Computed values

* Σ65 (740)[001] symmetric tilt grain boundary in fcc Ir: RPBE (remark: the same calculation in r2SCAN missed its lab check) grain boundary energy 1.762 J/m^2
* Σ5 (310)[001] symmetric tilt grain boundary in rock-salt TiN: DFT-r2SCAN (remark: not checked against measurements) grain boundary energy 1.994 J/m^2, excess volume per unit area 0.64 Å
* the Σ25 (710)[001] symmetric tilt grain boundary in diamond-cubic Si: DFT-PBEsol (remark: not checked against measurements) grain boundary energy 0.632 J/m^2
* Σ3 (111) twin boundary in B20 CoSi: DFT-r2SCAN (remark: not checked against measurements) grain boundary energy 1.144 J/m^2, excess volume per unit area 0.45 Å